Simulation summary

HfSiO4 [P-4m2] by PBEsol → density 7.596 g/cc, mean nearest-neighbour (NN) spacing 1.879 Å, a-axis length 3.315 Å, unit-cell parameter c 5.384 Å, average Si-site bond length (4 nearest neighbors) 1.820 Å [experiment: HfSiO4 (tetragonal, I41/amd): density = 7 g/cm³ (298 K)]
TiZrGe2O8 [I-4m2] by PBEsol → density 5.131 g/cc, mean nearest-neighbour (NN) spacing 1.801 Å, a-axis length 6.549 Å, unit-cell parameter c 6.224 Å, average Ti-site bond length (8 nearest neighbors) 2.124 Å
SnO2 [P42/nmc] by r2SCAN → density 7.318 g/cc, mean nearest-neighbour (NN) spacing 2.018 Å, a-axis length 3.549 Å, unit-cell parameter c 5.429 Å, average Sn-site bond length (4 nearest neighbors) 2.018 Å [experiment: SnO2 (cassiterite, P42/mnm): density = 7.02 g/cm³ (specific gravity)]
Hf3VO8 [Amm2] by LDA → density 9.769 g/cc, mean nearest-neighbour (NN) spacing 1.991 Å, a-axis length 3.460 Å, b lattice parameter 6.971 Å, unit-cell parameter c 10.07 Å, average V-site bond length (4 nearest neighbors) 1.938 Å
K3PtO2 [P42/mnm] by PBE → density 4.077 g/cc, mean nearest-neighbour (NN) spacing 2.339 Å, a-axis length 6.272 Å, unit-cell parameter c 7.131 Å, mean first-shell distance at the K site 2.785 Å
PtSi [P63/mmc] by PBEsol → density 11.83 g/cc, mean nearest-neighbour (NN) spacing 2.513 Å, a-axis length 3.705 Å, unit-cell parameter c 5.271 Å, min. NN distance for Pt 2.513 Å [experiment: PtSi (MnP type, Pnma): density = 12.394 g/cm³ (X-ray density)]
MnFe3 [P4/mmm] by LDA → density 8.909 g/cc, mean nearest-neighbour (NN) spacing 2.378 Å, a-axis length 2.734 Å, unit-cell parameter c 5.546 Å, min. NN distance for Fe 2.377 Å
ZnO [P63/mmc] by rev-vdW-DF2 (remark: doubtful) → density 4.676 g/cc, unit-cell parameter c 6.229 Å [experiment: ZnO (hexagonal, P63mc): density = 5606 kg/m³ (293 K)]
HfCuAl [F-43m] by PBEsol → density 8.588 g/cc, mean nearest-neighbour (NN) spacing 2.566 Å, a-axis length 5.926 Å, average Cu-site bond length (8 nearest neighbors) 2.566 Å
MnS [P63/mmc] by PBEsol (remark: not the ground state) → density 5.829 g/cc, mean nearest-neighbour (NN) spacing 2.319 Å, a-axis length 3.170 Å, unit-cell parameter c 5.696 Å, average Mn-site bond length (8 nearest neighbors) 2.451 Å [experiment: MnS (Fm-3m): density = 4 g/cm³]
BiSb [F-43m] by PBEsol → density 6.312 g/cc, mean nearest-neighbour (NN) spacing 3.046 Å, a-axis length 7.034 Å, min. NN distance for Bi 3.046 Å [experiment: BiSb (R-3m): density = 8.392 g/cm³ (284.15 K, specific gravity of Bi-Sb alloy)]
ZrNb2TaSi8 [C222] by r2SCAN → density 6.289 g/cc, mean nearest-neighbour (NN) spacing 2.569 Å, a-axis length 4.863 Å, b lattice parameter 8.720 Å, unit-cell parameter c 8.501 Å, average Nb-site bond length (14 nearest neighbors) 2.898 Å
VCr2N3 [P-6m2] by PBEsol → density 6.784 g/cc, mean nearest-neighbour (NN) spacing 2.011 Å, a-axis length 2.677 Å, unit-cell parameter c 7.770 Å, average Cr-site bond length (6 nearest neighbors) 2.007 Å
TaC [P63/mmc], initial structure: wurtzite by LDA → density 12.69 g/cc, mean nearest-neighbour (NN) spacing 2.111 Å, a-axis length 3.656 Å, unit-cell parameter c 4.362 Å, min. NN distance for Ta 2.111 Å [experiment: TaC (Fm-3m): density = 14.48 g/cm³ (theoretical density)]
YGaO3 [R32] by PBEsol → density 5.730 g/cc, mean nearest-neighbour (NN) spacing 2.062 Å, a-axis length 5.395 Å, unit-cell parameter c 14.25 Å, average Ga-site bond length (6 nearest neighbors) 2.050 Å
ordered Ga0.6Al0.4Sb [I-4m2] by PBE → density 4.804 g/cc, mean nearest-neighbour (NN) spacing 2.694 Å, a-axis length 4.416 Å, unit-cell parameter c 30.91 Å, average Sb-site bond length (4 nearest neighbors) 2.695 Å
ordered Si0.5Sn0.5 [Fm-3m] by r2SCAN → density 5.501 g/cc, mean nearest-neighbour (NN) spacing 2.809 Å, a-axis length 5.617 Å, min. NN distance for Sn 2.809 Å
Y2GaIn2As [Amm2] by PBE → density 6.478 g/cc, mean nearest-neighbour (NN) spacing 2.972 Å, a-axis length 6.025 Å, b lattice parameter 4.472 Å, unit-cell parameter c 10.51 Å, average In-site bond length (10 nearest neighbors) 3.133 Å
CrFePt2 [P4/mmm] by PBEsol → density 15.36 g/cc, mean nearest-neighbour (NN) spacing 2.662 Å, a-axis length 3.799 Å, unit-cell parameter c 3.730 Å, average Cr-site bond length (12 nearest neighbors) 2.670 Å
WMoP2Br2 [P-6m2] by PBE+D3(BJ) → density 7.881 g/cc, mean nearest-neighbour (NN) spacing 2.540 Å, a-axis length 3.158 Å, unit-cell parameter c 12.24 Å, average Br-site bond length (3 nearest neighbors) 2.646 Å
Pb2ZrTaO6 [Fm-3m] by PBEsol → density 9.459 g/cc, mean nearest-neighbour (NN) spacing 2.189 Å, a-axis length 8.191 Å, average Zr-site bond length (6 nearest neighbors) 2.095 Å
RuAg [P63/mmc] by PBEsol → density 11.65 g/cc, mean nearest-neighbour (NN) spacing 2.707 Å, a-axis length 2.707 Å, unit-cell parameter c 9.385 Å, average Ru-site bond length (12 nearest neighbors) 2.763 Å
KNaSe [P4/nmm] by PBEsol → density 2.529 g/cc, mean nearest-neighbour (NN) spacing 3.074 Å, a-axis length 5.075 Å, unit-cell parameter c 7.193 Å, average K-site bond length (4 nearest neighbors) 3.238 Å
Co2Cd2N [Cmmm] by PBE (remark: not the ground state) → density 8.469 g/cc, mean nearest-neighbour (NN) spacing 2.165 Å, a-axis length 5.391 Å, b lattice parameter 5.422 Å, unit-cell parameter c 4.785 Å, average Co-site bond length (2 nearest neighbors) 1.912 Å